According to PBE0-D3(BJ), the gas-phase reaction Sc(NiPr2)3 → Sc(NiPr2)2 + NiPr2 (remark: not checked against measurements) has a reaction enthalpy for bond cleavage at 298 K of 363.0 kJ mol⁻¹ and a reaction entropy ΔS_r (298 K, 1 bar) of 233 J/(mol K).